Si, F at an interstitial site complexed with Sn on a lattice site, charge 0, spin 1/2, about Cs symmetry, nucleus: Si with 3 Si at 2.33 Å and 1 Sn at 2.51 Å, 2.51 Å from the atom with the most spin | HSE06 (remark: this charge is never the stable one; probably depends on the cell's size; the isotropic part lacks core polarization) | weakest principal silicon-29 hyperfine coupling -39.1 MHz | ²⁹Si hyperfine parameter A_2 (principal values ordered by magnitude) -39.7 MHz | largest-magnitude principal component of A(²⁹Si) -49.7 MHz